DFT results

Task: estimate the r2SCAN+rVV10 result for an unsupported (001) nanosheet comprising 6 cationic layers of orthorhombic Pbcn-Hf0.5Zr0.5O2 (Miller indices referred to a 5.0 × 5.7 × 5.2 Å cell, alternating Hf and Zr planes, 1 H2O adsorbed per 28 Å² cell on each surface) (remark: not checked against measurements; sensitive to the arrangement of H; the k-mesh can miss a band edge).
Answer: electron affinity measured from the bulk E_C to the mean of the two surface vacuum levels 1.54 eV

Task: estimate the DD-PBE0 on HSE06 geometries result for the Li_Zn–Si_Ga center in monoclinic indium gallium zinc oxide (P2/m, no. 10) (Ga and Zn ordered in rows, charge +1, spin 1/2, about C1 symmetry, nucleus: Zn with 4 O at 1.97 to 2.03 Å, 2.03 Å from the atom with the most spin).
Answer: ⁶⁷Zn quadrupolar coupling constant C_Q 13.5 MHz and N↑ − N↓ in the atom's Voronoi cell -0.001 electrons

Q: What does harmonic transition-state theory on RPBE//rev-vdW-DF2 give for the reaction Ti(N(CH3)2)2(NH2)* → Ti(N(CH3)2)(NH2)* + N(CH3)2* on N/Ti-terminated TiN(100)?
A: The log10 k_f(200 °C) in s⁻¹ is -3.2, the log10 k_f(300 °C) in s⁻¹ is -0.5, the log10 k_f(400 °C) in s⁻¹ is 1.4 and the log10(k_rev/s⁻¹) at 300 °C, per site at unit coverages is 3.9.

Task: estimate the r2SCAN+rVV10 result for Rh adatom on free-standing O-doped 1H-MoS2 monolayer (one upper-face S replaced by O) (remark: this method missed its lab check).
Answer: E_ads at the most favorable site, referenced to the isolated atom, positive for binding 2.99 eV, transition-state energy relative to the isolated atom, for passage through the sheet 0.82 eV, E_f at the lowest-energy site (μ_Rh = bulk Rh) 2.80 eV, transition-state energy for passing through the sheet, relative to bulk Rh 6.61 eV, energy at the global minimum site vs. adatom on the pristine sheet -0.01 eV and transition-state energy for passing through the sheet, relative to an adatom on the pristine sheet 3.81 eV